DFT results

1. LaAgPb5 (P4/mmm), -0.75% biaxial strain in the (001) plane: PET-OMAD-S (machine-learned potential) energy difference ΔE with respect to the unstrained lattice 0.319 meV per atom, average of the two in-plane principal stresses (tension taken as positive) -0.210 GPa
2. ordered MoS0.75Te1.25 (Pm, no. 6), (001) in-plane biaxial strain of -1.5%: PBE+D3(BJ) cell volume per atom 21.4 Å³ per atom
3. W2GeSiO8 (C2/m, no. 12): PET-MAD-S 1.6 (machine-learned potential) cell volume per atom 9.7 Å³ per atom
4. Sb2SSeTe (R3m): PBE+D3(BJ) (remark: doubtful) hole conductivity effective mass (directional harmonic mean) 0.192 mₑ
5. NaGe2 (P-3m1): r2SCAN ΔE_f -0.07 eV per atom
6. Na9Ga4 (Cmcm, no. 63), (001) in-plane biaxial strain of +3%: r2SCAN lattice parameter a 5.500 Å, unit-cell edge length b 9.530 Å, calculated density 2.271 g/cm^3, average nearest-neighbour interatomic distance 2.899 Å, shortest Ga–neighbor distance in the first coordination shell 2.385 Å, longest Ga–neighbour distance in the first coordination sphere 2.466 Å
7. WZ aluminium arsenide, (10-10) in-plane biaxial strain of +1.2%: GW (G0W0 from PBE) calculated VBM–CBM gap 2.18 eV [experiment: unstrained AlAs (F-43m): band gap 2.16 eV (approximate)]
8. ZrTaTi2Si4 (Cmmm, no. 65): PBEsol lattice parameter a 7.347 Å, unit-cell edge length b 8.933 Å, length of lattice vector c 3.754 Å, calculated density 6.473 g/cm^3, average nearest-neighbour interatomic distance 2.618 Å